Formula & Theory & Result \\
\hline
CHC(O)CCHCHC_ads on rhodium (211) & rev-vdW-DF2 & shortest interfacial C–Rh bond, adsorbate C to surface Rh 1.99 Å; shortest interfacial O–Rh bond, adsorbate O to surface Rh 2.16 Å; maximum C–C bond distance in the adsorbate 1.47 Å; d(C–O) in the adsorbate 1.30 Å \\
adsorbed CH3NC on the Si-terminated (011) surface of MnP-type RhSi (axis convention b < a < c) & rev-vdW-DF2 & shortest interfacial C–Rh bond, adsorbate C to surface Rh 2.02 Å; shortest interfacial C–Si bond, adsorbate C to surface Si 2.38 Å; shortest interfacial N–Si bond, adsorbate N to surface Si 1.90 Å; maximum C-N bond length within the adsorbate 1.46 Å; d(C–H) in the adsorbate 1.10 Å \\
adsorbed Rh(CH2CHCH2)3 on Al/Rh-terminated RhAl(110) & rev-vdW-DF2 & shortest interfacial C–Rh bond, adsorbate C to surface Rh 2.31 Å; maximum Rh-C bond length within the adsorbate 2.52 Å; maximum C–C bond distance in the adsorbate 1.46 Å \\